DFT results

We ran PW91 on a two-dimensional structure of GaSe (gallium(II) selenide) (in-plane strain εxx = εyy = +2%) and found that its EA is 4.13 eV.
When monoclinic GaAlO3 is calculated with PET-OMAD-S (machine-learned potential), the Hill-averaged shear modulus GH is 84.52 GPa, the Young's modulus (Voigt–Reuss–Hill average) is 217.9 GPa and the formation energy referenced to the C2/m phases of Ga2O3 and Al2O3 is 24.49 meV per atom.